Computed values

O vacancy near the a-HfO₂/monolayer-WSe₂ interface, 2.0 Å into the amorphous HfO2 from interface 2, at a site bonded to 3 Hf by HSE06+D3(BJ) (remark: one site in one model; one charge is only metastable; the defect moves or rebonds away from this site; this method missed its lab check) → ε(+1/0) − E_VBM (monolayer WSe₂) -0.31 eV, transition level below conduction band of monolayer WSe2 (+1/0) 2.06 eV, defect level (+1/0) above EV of a-HfO₂ 1.98 eV, trap depth below the conduction band of amorphous HfO₂, +1/0 transition 3.57 eV
singly coordinated O bonded to one Al near the a-Al₂O₃/monolayer WSe₂ interface, 1.0 Å into the amorphous Al2O3 from interface 2 by HISS (remark: one site in one model; one charge is only metastable; not converged with the cell's size; the same calculation in HSE06 missed its lab check) → ε(+1/0) − E_VBM (monolayer WSe₂) -0.04 eV
Se vacancy near the interface of h-BN on monolayer WSe2, 1.6 Å into the monolayer WSe2 from interface 2, at a site bonded to 3 W by HSE06+D3(BJ) (remark: one site in one model; one charge is only metastable; includes a wider rearrangement of the stack; not converged with the cell's size; this method missed its lab check) → ε(-1/-2) − E_VBM (monolayer WSe₂) 1.99 eV, transition level below conduction band of monolayer WSe2 (-1/-2) -0.24 eV, transition level above valence band of h-BN (-1/-2) 3.49 eV, transition level below conduction band of h-BN (-1/-2) 2.04 eV